First-principles data

| compound | space group | method | theoretical minimum direct band gap [eV] |
|---|---|---|---|
| H3LiMg | R3, #146 | HSE06 hybrid DFT | 5.31 |